{"formula": "a-SiO2 functionalized with OH at 4.1 groups/nm²", "case": "C atom (in a molecule with no bond to the surface; bonded to 2 H, C and Ru) of intact adsorbed RuCpEt(CO)2, 0.69 nm⁻² coverage", "xc": "HSE06 ΔSCF on r2SCAN+rVV10 geometries", "remark": "not checked against measurements; one small patch, and a learned potential made the glass; the surface is metastable, as it has a lower form", "core-level C 1s binding-energy shift (relative to C bonded to 2 H, C and Ru in gaseous RuCpEt(CO)2) [eV]": -0.60}
{"formula": "clean (0001)-oriented α-Al2O3 surface", "case": "C atom (bonded to 2 H, O and C; one of 4 alike) of intact adsorbed Si(OEt)4, 0.73 nm⁻² coverage", "xc": "HSE06 ΔSCF on r2SCAN+rVV10 geometries", "remark": "not checked against measurements", "core-level C 1s binding-energy shift (relative to C bonded to 2 H, O and C in gaseous Si(OEt)4) [eV]": 0.13}
{"formula": "H/Ru(0001) (1 ML, fcc hollow)", "case": "C atom (in C7H20NSi, which has no bond to the surface; bonded to 3 H and Si; C-Si 1.87 Å) of reacted SiMe3(NEt2) (turned into C7H20NSi (with H from the slab, with no bond to the surface)), 0.99 nm⁻² coverage", "xc": "r2SCAN ΔSCF on r2SCAN+rVV10 geometries", "remark": "not checked against measurements; other products may be lower; a charge-transfer final state, so the main line may lie higher", "core-level C 1s binding-energy shift (relative to C bonded to 3 H and Si in gaseous SiMe3(NEt2), after adding the adsorbate-free surface's work function) [eV]": 1.77, "final-state (screening) part of the C 1s shift (relative to C bonded to 3 H and Si in gaseous SiMe3(NEt2), after adding the adsorbate-free surface's work function) [eV]": -1.26}
{"formula": "Mo(110) (clean surface)", "case": "C atom (in C2H5; bonded to 3 H and C, and to Mo of the surface) of reacted EtI (split into C2H5 (on Mo) and I (on Mo)), 0.89 nm⁻² coverage", "xc": "PBEsol ΔSCF on r2SCAN+rVV10 geometries", "remark": "not checked against measurements; other products may be lower", "core-level C 1s binding-energy shift (relative to C bonded to 3 H and C in gaseous EtI, after adding the adsorbate-free surface's work function) [eV]": -1.17}